Simulation summary

[DFT-PBEsol] (011) La₃Pd₄Zn₄ surface (Immm): work function φ = 3.1 eV
[DFT-r2SCAN] (0001) Ge₃Hf₃Zr₂ surface (P6₃/mcm): work function φ = 3.3 eV
[DFT-r2SCAN] W11Al4 (P-1), (12-1) surface: work function φ = 5.0 eV
[DFT-r2SCAN] (211) Au₄La surface (I4/mmm): work function φ = 4.1 eV
[DFT-r2SCAN] (011) AlCo₂Gd₂ surface (Immm): work function φ = 3.1 eV
[DFT-r2SCAN] (131) S₂Sc₃Si surface (C2/m): work function φ = 3.4 eV
[DFT-r2SCAN] (310) C₂N₃Zr₈ surface (C2/m): work function φ = 3.3 eV
[r2SCAN+rVV10] (111) InLa₂Te surface (Cmcm): work function φ = 3.2 eV
[DFT-r2SCAN] (110) Lu₂N₂Pt surface (I4/mmm): work function φ = 3.4 eV
[DFT-r2SCAN] (001) dititanium nitride surface (Cmcm): work function φ = 3.7 eV
[DFT-r2SCAN] (101) Al₃Zr₅ surface (I4/mcm): work function φ = 3.7 eV [expt.: Al3Zr5 (phase not stated): work function = 3 eV (1550 K, approximate)]
[DFT-r2SCAN] Nb7B6C3 (Cmmm), (101) surface: work function φ = 4.0 eV